First-principles data

[PBEsol on HSE06 geometries] monoclinic HfO2 [P21/c], Tc on Hf's site, charge -2, spin 1/2, about C1 symmetry, nucleus: Tc with 6 O at 2.07 to 2.33 Å, part of the defect and with the most spin: Voronoi spin population of the atom = 0.858 electrons